PET-OMAD-S+D3(BJ) (machine-learned potential) predicts that Cs2SrZn2Se2S2 [#12] has a ΔHf of -1.32 eV/atom.